Computed values

Calculations on La3Zn7Ga4 (C2/m) with r²SCAN yield an abs. cross section per particle volume (small sphere in water, 400–700 nm) of 13 μm²/μm³ and an abs. cross section per particle volume (small sphere in water, 700–1350 nm) of 3.7 μm²/μm³.
Calculations on titanium nickel silicide (Ti₃Ni₁₂Si) (P4/mmm) with r²SCAN yield a reflectivity at 450 nm of 66 %, a reflectivity at 550 nm of 62 %, a reflectivity at 633 nm of 67 % and a reflectivity at 650 nm of 67 %.
With r²SCAN+U, we obtain for NiZnGeO₄ (P4₁22) a formation energy of -1.74 eV/atom.
With r²SCAN, we obtain for intermetallic NbIr₇ (Fm3̄m) a reflectivity at 450 nm of 67 %, a reflectivity at 550 nm of 69 %, a reflectivity at 633 nm of 69 % and a reflectivity at 650 nm of 68 %.